Simulation summary

amorphous ternary oxide containing indium and zinc in a mole ratio of 5 to 1, O atom (bonded to 4 In; 3.58 Å from the defect) at interstitial H (charge +1; as a hydroxyl; nearest metals Zn at 2.5 Å, Zn at 2.5 Å, In at 2.7 Å, In at 2.7 Å and In at 2.8 Å)
functional: r2SCAN meta-GGA
remark: not checked against measurements; a learned potential made the glass; without the cell's charged background, about 0.2 eV higher per unit of positive charge; with the core hole its sign may differ
ΔEB(O 1s, initial state) with respect to the pristine-film O average: 0.20 eV
defect-induced initial-state shift in the O 1s binding energy of the same atom: -0.09 eV

amorphous ternary oxide containing indium and gallium in a mole ratio of 1 to 1, O atom (neighbours Ga at 1.91 Å (which has 4 O), Ga at 1.95 Å (4 O), Ga at 2.05 Å (5 O), Ga at 2.23 Å (5 O); 2.84 Å from the defect) at an O vacancy with one H 2.1 Å away (charge -1; as H on metal; the missing O was bonded to 3 Ga; the metals nearest to the vacant site are Ga at 1.7 Å, In at 1.7 Å, Ga at 2.7 Å, Ga at 3.3 Å and Ga at 3.4 Å)
functional: r2SCAN meta-GGA
remark: not checked against measurements; a learned potential made the glass; metals trap two of the electrons, and in HSE06 such forms are almost never as stable as charge +1; includes a lasting rearrangement of the glass; without the cell's charged background, about 0.2 eV higher per unit of positive charge; with the core hole its sign may differ
ΔEB(O 1s, initial state) with respect to the pristine-film O average: 1.25 eV
defect-induced initial-state shift in the O 1s binding energy of the same atom: 0.91 eV